* antifluorite lithium oxide, (110)-oriented surface, film thickness 11.3 Å: MACE-MPA-0 (machine-learned potential) surface formation energy 0.87 J/m^2
* Bi2InSb3Te9 (space group P3m1), Cd on the Bi site (site 1 of 2), 1-in-6 replacement: r²SCAN+rVV10 energy of substitution 0.14 eV
* Al5P4Sb (space group Cm), (010)-oriented surface, film thickness 4.0 Å: DFT (r2SCAN) valence band maximum below the vacuum level 5.98 eV
* HfNb3WC5 (space group R3m): r²SCAN+SOC DOS near E_F (about ±0.4 eV) 0.310 states/eV per atom
* ScGaO3 (space group P6_3/mmc): DFT (PBEsol) volume per atom 11.0 Å³/atom
* Mg6Ir2Rh, thin (0001)-oriented layer, film thickness ~8 Å, plane indexed on the ordered lattice, Hg replacing the outermost Mg atoms: hybrid DFT (HSE06) calculated energy band gap 0.00 eV
* W3CrCN3 (space group P3m1), neutral Cr on the W site (site 2 of 3), 32-atom simulation cell: vdW-DF-cx DOS near E_F (about ±0.4 eV) 0.550 states/eV per atom
* BaAlSiF (space group P4/nmm), (100)-oriented surface, film thickness 12.6 Å: r²SCAN+D4+SOC valence band maximum below the vacuum level 3.23 eV
* PtSbTe (space group P2_13), (001)-oriented surface, film thickness 6.5 Å: rMS-RPBEl (remark: doubtful: the cells may differ in a second way, such as a distortion that only some of them made, so their differences needn't come from the stated change) DOS near E_F (about ±0.2 eV) 0.833 states/eV per atom
* LiMgH3 (space group R-3), (11-20) surface, 7.4 Å film: LAK E_vac − E_CBM 1.73 eV
* Ru4Zn23In (space group Cmmm): r²SCAN+D3(BJ)-ATM+SOC DOS near E_F (about ±0.4 eV) 0.349 states/eV per atom
* V2Mn3CoSi2 (space group R3m), Ni substituting for Co, 1 in 4: hybrid DFT (HSE06) energy of substitution 0.56 eV
* SrCa5Zn4 (space group P4/mmm), (110)-oriented surface, film thickness 7.8 Å: DFT (r2SCAN) surface formation energy 0.62 J/m^2
* Sc2RuIn (space group P4/mmm), (110)-oriented surface, film thickness 4.6 Å: DFT (PBEsol) vacuum work function 4.03 eV
* Ca2MgAu3Al4 (space group P-4m2), neutral Mg on the Al site (site 2 of 3), 30-atom supercell, referenced to the pure elements: DFT (r2SCAN) E_f 0.20 eV
* CsCrP2S7 (space group C2), As on the S site (site 1 of 4), 1-in-28 replacement: DFT (PBEsol) total magnetization of the cell 11 μ_B, largest on-site spin moment 2.650 μ_B
* GaAlB2P4 (space group Pm), neutral missing P atom (site 2 of 4), 64-atom supercell, referenced to the pure elements: r²SCAN+rVV10 E_f 3.95 eV
* La8Ge5Sb (space group I-4), neutral missing La atom (9-fold site), 28-atom supercell, referenced to the pure elements: DFT-LDA (remark: doubtful: it includes the strain energy of another functional's geometry) E_f 3.02 eV
* TaIr (space group I4_1/amd), (001)-oriented surface, film thickness 10.4 Å: DFT (PBEsol) surface formation energy 3.04 J/m^2
* ScAuSn (space group P-62m): AM05 DOS near E_F (about ±0.4 eV) 0.607 states/eV per atom
* Ca4BiTe2Br (space group I4/mmm), P on the Bi site, 1-in-5 replacement: DFT-LDA (remark: doubtful: it includes the strain energy of another functional's geometry) energy of substitution -0.83 eV
* Y2SbTe (space group P4/mmm), (110)-oriented surface, film thickness 9.2 Å: HISS+SOC (remark: doubtful) vacuum work function 3.07 eV
* MgHfZn (space group P4/nmm): BEEF-vdW volume per atom 19.6 Å³/atom
* Sc3RhAl3Sn2 (space group P-62m): DFT (PBEsol) G_Hill 61.65 GPa, modulus of elasticity (Hill average) 152.2 GPa, elastic constant C11 159.5 GPa, elastic constant C12 55.11 GPa, elastic constant C13 64.47 GPa, elastic constant C33 173.2 GPa